At the r²SCAN level, Ag8InGa4 (C2/m) shows a DOS at E_F of 0.32 per eV per atom.
According to r²SCAN, CaAu2Zn2 (I4/mmm) has a DOS at E_F of 0.32 per eV per atom.
At the r²SCAN level, YNiAs (yttrium nickel arsenide) (P-6m2, #187) shows a DOS at E_F of 0.48 per eV per atom.
At the r²SCAN level, the La-Mg-Ag-In compound LaMgAg2In2 (P-3m1, #164) shows a DOS at E_F of 0.59 per eV per atom.